First-principles data

| crystal | case | theory | remark | result |
|---|---|---|---|---|
| 4H-SiC | defect pair of Be substituting for Si and B substituting for C, global-minimum configuration found for each charge state | HSE06 | the pair may not be bound; not checked against measurements | (-2/-3) charge transition level above the VBM at -1.5% hydrostatic volume change 3.074 eV; (-2/-3) charge transition level above the VBM at +1.5% hydrostatic volume change 3.044 eV; defect level E(-2/-3) − E_v, (001) biaxial strain of +2% 2.891 eV; CTL (-2/-3) from the valence band edge at -1% strain, [100] uniaxial loading, most favourable orientation 3.026 eV; CTL (-2/-3) from the valence band edge at +1% strain, [100] uniaxial loading, most favourable orientation 3.032 eV |
| AlN | defect pair of Zn substituting for Al and Li substituting for Al, global-minimum configuration found for each charge state | HSE06 | the pair may not be bound; not checked against measurements | (-1/-2) charge transition level above the VBM at -1.5% hydrostatic volume change 1.652 eV; (-1/-2) charge transition level above the VBM at +1.5% hydrostatic volume change 1.655 eV; defect level E(-1/-2) − E_v, (001) biaxial strain of -2% 1.876 eV; defect level E(-1/-2) − E_v, (001) biaxial strain of +2% 1.448 eV; CTL (-1/-2) from the valence band edge at -1% strain, [100] uniaxial loading, most favourable orientation 1.708 eV; CTL (-1/-2) from the valence band edge at +1% strain, [100] uniaxial loading, most favourable orientation 1.631 eV |
| GaN | defect pair of Si substituting for Ga and Mn substituting for Ga, global-minimum configuration found for each charge state | HSE06 | not checked against measurements | (+1/0) charge transition level above the VBM at -1.5% hydrostatic volume change 1.275 eV; (+1/0) charge transition level above the VBM at +1.5% hydrostatic volume change 1.185 eV; defect level E(+1/0) − E_v, (001) biaxial strain of -2% 1.204 eV; defect level E(+1/0) − E_v, (001) biaxial strain of +2% 1.141 eV; CTL (+1/0) from the valence band edge at -1% strain, [100] uniaxial loading, most favourable orientation 1.199 eV; CTL (+1/0) from the valence band edge at +1% strain, [100] uniaxial loading, most favourable orientation 1.223 eV |
| Si | defect pair of Co in an interstitial position and a substitutional Zn dopant, global-minimum configuration found for each charge state | HSE06 | the spin is unsure | (+1/0) charge transition level above the VBM at -1.5% hydrostatic volume change 0.083 eV; (+1/0) charge transition level above the VBM at +1.5% hydrostatic volume change 0.096 eV; CTL (+1/0) from the valence band edge at +1% strain, [110] uniaxial loading, most favourable orientation 0.064 eV |
| corundum (Al2O3) | defect pair of a native O interstitial and Ge substituting for Al, global-minimum configuration found for each charge state | HSE06 | not checked against measurements | (-1/-3) charge transition level above the VBM at -1.5% hydrostatic volume change 6.234 eV; (-1/-3) charge transition level above the VBM at +1.5% hydrostatic volume change 5.885 eV; defect level E(-1/-3) − E_v, (001) biaxial strain of -2% 6.390 eV; defect level E(-1/-3) − E_v, (001) biaxial strain of +2% 5.535 eV; CTL (-1/-3) from the valence band edge at -1% strain, [100] uniaxial loading, most favourable orientation 6.108 eV; CTL (-1/-3) from the valence band edge at +1% strain, [100] uniaxial loading, most favourable orientation 5.953 eV |
| monoclinic HfO2 | defect pair of Ti substituting for Hf and Lu substituting for Hf, global-minimum configuration found for each charge state | HSE06 | the supercell may bias an open shell's anisotropy; not checked against measurements | (+1/0) charge transition level above the VBM at -1.5% hydrostatic volume change 0.337 eV; (+1/0) charge transition level above the VBM at +1.5% hydrostatic volume change 0.350 eV; defect level E(+1/0) − E_v, (001) biaxial strain of -2% 0.326 eV; defect level E(+1/0) − E_v, (001) biaxial strain of +2% 0.394 eV; (+1/0) charge transition level above the VBM at -1% strain under uniaxial stress along [100] 0.340 eV; (+1/0) charge transition level above the VBM at +1% strain under uniaxial stress along [100] 0.335 eV |
| GaAs | defect pair of H in an interstitial position and Te substituting for As, global-minimum configuration found for each charge state | HSE06 | the pair may not be bound | (+2/0) charge transition level above the VBM at -1.5% hydrostatic volume change 0.301 eV; (+2/0) charge transition level above the VBM at +1.5% hydrostatic volume change 0.386 eV; defect level (+2/0) above E_v with -2% biaxial strain in the (001) plane, in the energetically preferred orientation 0.215 eV; defect level (+2/0) above E_v with +2% biaxial strain in the (001) plane, in the energetically preferred orientation 0.280 eV; CTL (+2/0) from the valence band edge at -1% strain, [110] uniaxial loading, most favourable orientation 0.274 eV; CTL (+2/0) from the valence band edge at +1% strain, [110] uniaxial loading, most favourable orientation 0.335 eV |